formula & symmetry & theory & volume [Å³ per atom] \\
\hline
O6Ra4Ti & Amm2, No. 38 & DFT (r2SCAN) & 19 \\
chalcopyrite As2GaIn & - & r2SCANh & 25 \\
Ge4Mn5O18 & C2/m, No. 12 & DFT (r2SCAN) & 9 \\
InMg4SbTe4 & Cmc2_1, No. 36 & hybrid DFT (HSE06) & 34 \\